DFT results

[PBE+SOC] TiSi2O6 (C2, no. 5) (remark: doubtful): electron effective mass m* = 5.67 m_e
[PBE+D3(BJ)] VBrCl (Cm, no. 8), +1% uniaxial strain along [100], other dimensions held (remark: doubtful: the k-points may have missed a band edge, or a crossing of bands): calculated band gap Eg = 1.24 eV
[PBE] Ag2CuSn (P3m1): density of electronic states g(E) within roughly 0.2 eV on either side of the Fermi level = 0.345 states/eV per atom
[MS2] BiInZr2Te2 (P-4m2, no. 115) (remark: doubtful): density of electronic states g(E) within roughly 0.2 eV on either side of the Fermi level = 0.222 states/eV per atom